r2SCAN meta-GGA gives C at the Σ7 (321)[-111] symmetric tilt grain boundary in fcc Ir (one solute atom per 0.83 nm²) (remark: this method missed its lab check) a segregation energy from an interstitial site in bulk Ir (negative if bound) (most stable site) of -1.45 eV.